Computed values

| crystal | space group | system | method | remark | result |
|---|---|---|---|---|---|
| Ru3Pt | Pm-3m | - | PBEsol | - | electronic density of states near the Fermi level (within about 0.4 eV) 1.023 states/eV per atom |
| Ti4CN | I-4m2, No. 119 | - | AM05 | - | electronic density of states near the Fermi level (within about 0.4 eV) 0.577 states/eV per atom |
| Fe2P | P4/nmm | Mn substituting for Fe (13-fold site), 12.5% Mn | AM05 | - | electronic density of states near the Fermi level (within about 0.4 eV) 1.016 states/eV per atom; spin polarization near the Fermi level -53.34 %; net spin magnetisation per cell 12.17 Bohr magnetons; maximum site-projected spin moment 2.493 Bohr magnetons |
| Nb2WMoS8 | Pmm2, No. 25 | In_{Nb} (site 2 of 2), 1 in 4 | r2SCAN | doubtful: the cells may differ in a second way, such as a distortion that only some of them made, so their differences needn't come from the stated change | electronic density of states near the Fermi level (within about 0.4 eV) 0.213 states/eV per atom |
| In4PAsSb2 | Cm, No. 8 | Si_{Sb} (site 2 of 2), under +3% of biaxial strain in the (001) plane (on the ordered crystal's own axes), 25% Si | LDA | - | electronic density of states near the Fermi level (within about 0.4 eV) 0.173 states/eV per atom |
| Si5C3Ge2 | Cm, No. 8 | - | PBEsol | - | electronic density of states near the Fermi level (within about 0.4 eV) 0.156 states/eV per atom |
| VTi3Si4 | Pmmm, No. 47 | neutral Si_{V}, 32-atom cell | LDA | - | electronic density of states near the Fermi level (within about 0.4 eV) 0.617 states/eV per atom |
| CoIrGa6 | Pmn21, No. 31 | - | revPBE | - | electronic density of states near the Fermi level (within about 0.4 eV) 0.379 states/eV per atom; IrGa3–CoGa3 mixing energy (P42/mnm endmembers as reference) -7.314 meV per atom |
| Hf6C5 | C2/m, No. 12 | neutral V_{Hf} (site 1 of 2), 33-atom cell | PBEsol | - | electronic density of states near the Fermi level (within about 0.4 eV) 0.266 states/eV per atom |
| Ti2NbTa2C5 | R3m, No. 160 | P_{C} (site 3 of 5), 5% P | r2SCAN | - | electronic density of states near the Fermi level (within about 0.4 eV) 0.296 states/eV per atom |
| YbC6 | P63/mmc, No. 194 | neutral V_{Yb}, 56-atom cell | PBEsol | doubtful | electronic density of states near the Fermi level (within about 0.4 eV) 0.322 states/eV per atom |
| LiBSTe | Pmm2 | neutral B vacancy, 32-atom cell | PBEsol | - | electronic density of states near the Fermi level (within about 0.4 eV) 0.140 states/eV per atom |
| RhCoAl2 | P4/mmm, No. 123 | Ni_{Co}, 12.5% Ni | PBE | - | electronic density of states near the Fermi level (within about 0.4 eV) 0.379 states/eV per atom; spin polarization near the Fermi level 11.90 %; net spin magnetisation per cell 2.218 Bohr magnetons; maximum site-projected spin moment 0.404 Bohr magnetons |
| Pt2S2SeTe | P3m1 | P substituting for Se, 1 in 4 | rev-vdW-DF2 | - | electronic density of states near the Fermi level (within about 0.4 eV) 0.244 states/eV per atom |
| Zr2S3Se | P3m1 | neutral Se-on-S antisite (site 2 of 3), 24-atom cell | PBE+D3(BJ) | - | electronic density of states near the Fermi level (within about 0.4 eV) 0.218 states/eV per atom |
| Be3Cu | C2/m, No. 12 | - | LDA | - | electronic density of states near the Fermi level (within about 0.4 eV) 0.159 states/eV per atom |